First-principles data

[optB88-vdW//rev-vdW-DF2] Cu(111) with adsorbed OCHNCHC(O)O (remark: the same calculation in rev-vdW-DF2 missed its lab check): E_form using H2O, CH4, NH3 and H2 gases as references = 5.42 eV
[optB88-vdW//rev-vdW-DF2] Hf(cyclo[C(CH2)CHCHCHCH]) adsorbed on Si-terminated HfSi(210) (axes b < c < a) (remark: the same calculation in rev-vdW-DF2 missed its lab check): E_f [reference phases: Hf(s), CH4(g), H2(g)] = 5.10 eV
[rev-vdW-DF2] N-precovered Ru(0001) (5.9 N per nm²) with adsorbed CH, 1.02 nm² cell (remark: this method missed its lab check on clean surfaces): energy of formation from CH4(g) and H2(g) = 0.99 eV, change in E_ads with respect to the pristine surface (positive = less strongly bound) = 0.56 eV
[rev-vdW-DF2] Pt(MeCp) adsorbed on Si-terminated PtSi(011) (axes b < a < c) (remark: this method missed its lab check): E_f [reference phases: Pt(s), CH4(g), H2(g)] = 5.25 eV
[optB88-vdW//rev-vdW-DF2] Mo(110) with adsorbed Mo(CH3)F4 (remark: the same calculation in rev-vdW-DF2 missed its lab check; some starts fell apart, so it may be short-lived): ΔE_form (ref. Mo(s), CH4(g), HF(g), H2(g)) = -3.69 eV
[HISS] near-interface O vacancy in HfO2/Si(001), 6.6 Å into the amorphous HfO2 from interface 2, the lower (001) face of Si against HfO2, at a site bonded to 3 Hf, Fermi level at the VBM of Si, against O2 molecules (remark: one site in one model; a lower structure may be missing; not checked against measurements): defect formation energy in charge state +2 = 3.70 eV
[HSE06 (relaxed in HSE06)] interstitial Cl in a-InGaZnO4 cooled at a rate of 3 K ps⁻¹, at a site where it rests at charge -1 as a chloride ion, with Cl bonded to Ga at 2.56 Å, Zn at 2.78 Å, Zn at 2.79 Å, Fermi level at the conduction band minimum, against ½Cl2 (remark: a learned potential made the glass; not checked against measurements; one site in one model): formation energy in charge state -1 = -0.67 eV
[rev-vdW-DF2] CH2C adsorbed on Ir(111) precovered with 7.8 O per nm², 1.03 nm² cell (remark: this method missed its lab check on clean surfaces): energy of formation from CH4(g) and H2(g) = 2.40 eV, change in E_ads with respect to the pristine surface (positive = less strongly bound) = 1.06 eV